Calculated properties

compound & symmetry & system & theory & remark & highest Γ-point phonon frequency [cm^-1] \\
\hline
MoCu & P4/mmm & - & PET-OMAD-S (machine-learned potential) & without LO-TO splitting & 247 \\
AlO6Sr2Ti & #225 & - & PBEsol & without LO-TO splitting & 777 \\
ZnMnP & P4/nmm & - & r2SCAN & without LO-TO splitting & 372 \\
In3Ga5P2As6 & R3m & +1.6% biaxial strain in the (0001) plane & PBEsol & without LO-TO splitting & 344 \\
RuCuP & F-43m & - & SevenNet-l3i5 (machine-learned potential) & without LO-TO splitting & 305 \\
La2CuZnSi2 & P-6m2 & - & PET-OMAD-S (machine-learned potential) & without LO-TO splitting & 325 \\
Ga$_{2}$BSb$_{3}$ & Imm2 & - & r2SCAN & without LO-TO splitting & 538 \\
BaGaAlSe$_{4}$ & P4/nbm & +0.75% isotropic strain within the (001) plane & r2SCAN & without LO-TO splitting & 397 \\